DFT results

* ordered Mg₀.₇₅Zn₀.₂₅SiO₃ [C2]: PBE+D3(BJ) (remark: doubtful: it includes the strain energy of another functional's geometry) formation energy referenced to the C2/c phases of MgSiO₃ and ZnSiO₃ -26.86 meV atom⁻¹
* ordered Mg₀.₅Zn₀.₅SiO₃ [C2/c]: PBE+D3(BJ) (remark: doubtful: it includes the strain energy of another functional's geometry) formation energy referenced to the C2/c phases of MgSiO₃ and ZnSiO₃ -67.20 meV atom⁻¹